Simulation summary

| Compound | Case | Functional | Remark | E_ads (negative for stable adsorption) [eV] |
|---|---|---|---|---|
| AlMe3 adsorbed on α-cristobalite SiO2(101) with 4.9 single silanols per nm² | 0.61 intact molecules per nm² | RPA+rSE@PBEsol//r2SCAN+rVV10 | not checked against measurements; counts from the monomer, though the vapour can be largely dimers | -1.04 |
| COS on Si(100)(2×1) with a single OH and a single H on each dimer, the OH groups aligned on one side of the row | 0.85 intact molecules per nm² | r2SCAN+rVV10 | not checked against measurements; at best metastable, as a reacted form is lower in r2SCAN+rVV10 | -0.27 |
| TiCl4 on aminated monoclinic HfO2(001) bearing 3.8 nm⁻² bridging NH2 and 3.8 nm⁻² bridging OH | 0.95 intact molecules per nm² | rev-vdW-DF2//r2SCAN+rVV10 | not checked against measurements; the surface is metastable, as it has a lower form | -1.51 |
| O2 on Ru(0001) bearing a (2×2) quarter layer of O at hcp sites | 0.99 intact molecules per nm² | RPBE | not checked against measurements; at best metastable, as a reacted form is lower in r2SCAN+rVV10 | -1.29 |